Within DFT (r2SCAN), monoclinic Hg12Cd11AuO24 in C2/m, monoclinic is found to have a G of 17 GPa and an E-modulus of 46 GPa. Within DFT (r2SCAN), Nb6Si5 in Ibam is found to have a G of 116 GPa and an E-modulus of 290 GPa. orthorhombic YPdGa2 in Cmcm, orthorhombic was studied in r²SCAN+rVV10, where its G equals 58 GPa and its E-modulus equals 148 GPa. Within DFT (r2SCAN), orthorhombic Y3Si4 in Cmcm, orthorhombic is found to have a G of 58 GPa and an E-modulus of 141 GPa. Within DFT-PBEsol, MoTe in P63/m is found to have a G of 11 GPa and an E-modulus of 29 GPa. Within r²SCAN+rVV10, hexagonal LaMgHg in P-62m, hexagonal is found to have a G of 23 GPa and an E-modulus of 61 GPa. Within r²SCAN+rVV10, monoclinic SnS3 in P2_1/m, monoclinic is found to have a G of 14 GPa and an E-modulus of 34 GPa. trigonal PrAl2Si2 in P-3m1, trigonal was studied in DFT-PBEsol, where its G equals 40 GPa and its E-modulus equals 104 GPa. Within DFT (r2SCAN), orthorhombic ZrWSi in Pnma, orthorhombic is found to have a G of 114 GPa and an E-modulus of 288 GPa. Within r²SCAN+rVV10, hexagonal Ni3GeTe2 in P6_3/mmc, hexagonal is found to have a G of 23 GPa and an E-modulus of 62 GPa. Within DFT (r2SCAN), orthorhombic Ca4AuCd3 in Pmm2, orthorhombic is found to have a G of 12 GPa and an E-modulus of 32 GPa. Within DFT (r2SCAN), Hf4In2CN in P-3m1 is found to have a G of 91 GPa and an E-modulus of 226 GPa.